Computed values

compound	symmetry	case	functional	on-site force constant of Fe (softest direction) [eV/Å²]	on-site force constant of Fe (intermediate direction) [eV/Å²]	on-site force constant of Fe (stiffest direction) [eV/Å²]
C	Fd-3m	interstitial Fe, charge +2	r2SCAN meta-GGA	52.0	52.8	52.8